DFT results

At the rev-vdW-DF2 level, CH3C(CH)N* on Mo(111) shows a nearest surface Mo distance from adsorbate C of 2.24 Å, a nearest surface Mo distance from adsorbate N of 2.13 Å, an internal C-H bond length of the adsorbate of 1.10 Å, a longest C–C bond in the adsorbed species of 1.50 Å and an internal C-N bond length of the adsorbate of 1.40 Å.